Simulation summary

B1 MgO, (100) surface plane
functional: r²SCAN
IP: 5.4 eV
measured: ionisation energy = 6.7 eV (rock-salt, (100) face)